Simulation summary

Crystal, System, Method, Remark, Result
MoO(CH2CHCH2) adsorbed on Mo(321), -, rev-vdW-DF2, -, q_Bader(ads) -1.52 e; ΔΦ upon adsorption (1 adsorbate per 1.11 nm²) -0.25 eV; highest unscaled harmonic adsorbate frequency ω_max 3047 cm^-1
Al(CH₃)₂/Ru(101̄1) adsorption system, -, rev-vdW-DF2, "some starts fell apart, so it may be short-lived", q_Bader(ads) 0.78 e; ΔΦ upon adsorption (1 adsorbate per 0.93 nm²) -0.42 eV; highest unscaled harmonic adsorbate frequency ω_max 3017 cm^-1
hexafluoroacetylacetone (enol) adsorbed on amorphous SiO2 with 4.1 F per nm², "molecular adsorbate, areal density 0.69 nm⁻²", r2SCAN+rVV10, "one small patch, and a learned potential made the glass; the surface is metastable, as it has a lower form", "total Bader charge summed over the adsorbate atoms, net of nuclear charge -0.02 e; vacuum level shift ΔE_vac due to adsorption -0.19 eV"